First-principles data

formula & symmetry & theory & bulk modulus K [GPa] \\
\hline
tetragonal ZnAl$_2$SiN$_4$ & I$\bar{4}$2m & r²SCAN & 214 \\